First-principles data

Within r2SCAN+U, a (001)-oriented orthorhombic BiCrO3 surface (terminated by 2 O over O) is found to have an empty surface states below conduction bottom of 0.91 eV and a tensile surface stress averaged over directions of 0.8 N/m.
Within r2SCAN meta-GGA, the (100) surface of B2 NiSi in Pm-3m (ending in half a plane of Ni over Si) is found to have a tensile surface stress averaged over directions of -1.8 N/m.
Within r2SCAN+rVV10 with HSE06 band edges, Hg vacancy in beta-HgS in F-43m (in the growth that favours it most) is found to have a formation energy with Fermi level at valence band top (charge +2) of 0.71 eV, a formation energy with Fermi level at valence band top (charge +1) of 1.09 eV and a formation energy with Fermi level at valence band top (charge 0) of 1.48 eV.
A B-vacancy complex (B_Si–V_Si) in Si was studied in HSE06 hybrid DFT (remark: another spin is within 0.1 eV), where its net spin moment (charge -1) equals 2 μB.
B-site Be (Be_B) in orthorhombic CaAlO(BO3) in Ccc2, No. 37 was studied in r2SCAN with HSE06 band edges, where its unpaired electrons (charge +2) equals 1, its unpaired electrons (charge +1) equals 0.00, its unpaired electrons (charge 0) equals 1 and its unpaired electrons (charge -1) equals 0.00.
Within r2SCAN meta-GGA, a (010)-oriented monoclinic BaNbF7 surface in P21/m, No. 11 (terminated by F over F and BaNbF3, from the bulk band edges) is found to have an electron affinity of 4.07 eV.
An In–F defect pair (In_Hf–F_i) in baddeleyite-type HfO2 was studied in r2SCAN meta-GGA (remark: In_Hf–F_i can rearrange into a lower defect), where its metastable transition level above valence band (-1/-2) equals 1.03 eV.
Within r2SCAN meta-GGA, Cu in dilute solid solution in rhombohedral Mo6SbS8 in R-3, No. 148 (remark: it replaces Sb) is found to have a heat of solution at saturation of -0.34 eV and a change of volume of -1.4 Å³ per solute atom.
Within HSE06 hybrid DFT, Be vacancy in Be2SnGeP4 in I-4 (site 2c at 0 0.5 0.25) (remark: further charges may be stable) is found to have a transition level above valence band (+2/+1) of 0.42 eV, a transition level below conduction band (+2/+1) of 1.21 eV, a transition level above valence band (+1/-2) of 0.75 eV and a transition level below conduction band (+1/-2) of 0.88 eV.
a (100)-oriented orthorhombic Ca2Sn2S5 surface in Cmc21, No. 36 (terminated by Ca2Sn2S5 over Ca2Sn2S5, from the bulk band edges) was studied in r2SCAN+rVV10, where its ionization energy equals 5.39 eV.
Within HSE06 hybrid DFT, the (10-10) surface of BaAlSiH in P3m1 (ending in Ba over Si, from the bulk band edges) is found to have an electron affinity of 0.98 eV.
Within r2SCAN+rVV10 with HSE06 band edges, a S-on-Ge antisite (S_Ge) in delta-GeS2 is found to have an emission width at 300 K (hole capture at charge -1) of 0.46 eV.
Within r2SCAN meta-GGA, a (10-2)-oriented triclinic ordered Hf0.25Ti0.75O2 surface in P-1, No. 2 (terminated by HfTiO6 over 2 Ti) is found to have a surface energy of 1.22 J/m².
a (001)-oriented tetragonal TbAg2Si2 surface in I4/mmm, No. 139 (terminated by Si over Tb) was studied in r2SCAN meta-GGA, where its work function equals 4.90 eV.
Within r2SCAN meta-GGA, the (121) surface of MnNi4 in I4/m (ending in MnNi4 over MnNi4) is found to have a work function of 4.75 eV.
Within r2SCAN meta-GGA, the (14-50) surface of Y3InO6 in R-3 (ending in O over YO) is found to have an outer atoms move out from slab middle (O) of -0.14 Å.
a (71-1)-oriented monoclinic Al4TiO8 surface in C2/m, No. 12 (terminated by AlO2 (out of Al4TiO8) over Al3TiO6 (out of Al4TiO8) and Al4TiO8) was studied in r2SCAN meta-GGA, where its filled surface states above valence top equals 1.10 eV and its tensile surface stress averaged over directions equals -0.2 N/m.
a (101)-oriented triclinic AgTa2F12 surface in P-1, No. 2 (terminated by 2 F over F, from the bulk band edges) was studied in HSE06 hybrid DFT, where its electron affinity equals 7.51 eV.
Within r2SCAN meta-GGA, a (10-10)-oriented hexagonal UPdSb surface in P63/mmc, No. 194 (terminated by PdSb over 2 U) is found to have a tensile surface stress averaged over directions of 2.0 N/m.
The Hg vacancy (V_Hg) in monoclinic ordered HgGeAs0.5P1.5 in C2, No. 5 (Δμ at the growth limit of lowest defect ΔH_f) was studied in r2SCAN with HSE06 band edges (remark: further charges may be stable), where its formation energy with Fermi level at valence band top (charge 0) equals 1.90 eV, its formation energy with Fermi level at valence band top (charge -1) equals 1.90 eV and its formation energy with Fermi level at valence band top (charge -2) equals 1.93 eV.
Within r2SCAN with HSE06 band edges, a Pd-on-Sb antisite (Pd_Sb) in trigonal LaPdSbO6 in P312, No. 149 is found to have a unpaired electrons (charge +1) of 2, a unpaired electrons (charge 0) of 1 and a unpaired electrons (charge -1) of 0.00.
Within r2SCAN+rVV10, the (010) surface of AuIn4S3 in Pmmn (ending in half a plane of In over S and, on the other side, ending in half a plane of In over AuIn2S) is found to have a mean surface energy of 0.48 J/m² and a mean tensile surface stress averaged over directions of 0.6 N/m.
a (10-1)-oriented monoclinic LaY5Sb6 surface in C2/m, No. 12 (terminated by LaY5Sb6 over LaY5Sb6) was studied in r2SCAN+rVV10, where its work function equals 4.06 eV.
Within r2SCAN meta-GGA, the (311) surface of TbN in Fm-3m (ending in half a plane of Tb over N, from the bulk band edges) (remark: 4f levels left out) is found to have an electron affinity of 2.14 eV.
a (101)-oriented tetragonal VMoO5 surface in P4/n, No. 85 (terminated by half a plane of O over O, half a plane of O and Mo, from the bulk band edges) was studied in r2SCAN+rVV10, where its ionization energy equals 6.82 eV.
Ca migration by the vacancy mechanism in GaP in F-43m (zinc-blende, on Ga's site, paired with a vacancy of Ga, charge -4) was studied in r2SCAN meta-GGA (remark: The guest and the vacancy have formal charges of one sign, so they may repel, and be kept together only by the definition; The r2SCAN search in 216 sites also met a path whose top is at only about 1.9 eV), where its migration barrier (in all three dimensions) equals 2.29 eV.
An O-on-Br antisite (O_Br) in rhombohedral Sr2CuO2Br in R-3m, No. 166 was studied in r2SCAN with HSE06 band edges (remark: further charges may be stable), where its unpaired electrons (charge 0) equals 1 and its unpaired electrons (charge -1) equals 0.00.
orthorhombic CrSI in Pmmn, No. 59 was studied in r2SCAN+rVV10, where its layer electron affinity equals 5.07 eV, its layer net moment equals 3 μB per formula unit, its layer thickness between outermost nuclei equals 5.96 Å, its layer strain when freed equals 0.0 %, its layer spacing in the crystal equals 8.83 Å and its shortest contact between layers equals 4.16 Å.
Within HSE06 hybrid DFT, a (001)-oriented orthorhombic BaLaAuTe3 surface in Cmcm, No. 63 (terminated by half a plane of BaAuTe over Te, from the bulk band edges) is found to have an ionization energy of 4.90 eV.
Within r2SCAN+rVV10 with HSE06 band edges, a F substitutional (F_Te) in t-Te (Δμ at the growth limit of lowest defect ΔH_f) is found to have a formation energy with Fermi level in mid gap of 1.09 eV.
a (001)-oriented tetragonal KNaEuNbO5 surface in P4/nmm, No. 129 (terminated by half a plane of K over O, from the bulk band edges) was studied in HSE06 hybrid DFT, where its ionization energy equals 5.26 eV.
Within r2SCAN meta-GGA, a (20-23)-oriented hexagonal SmZnTl surface in P63/mmc, No. 194 (terminated by half a plane of Sm over Zn) is found to have a surface energy of 1.10 J/m².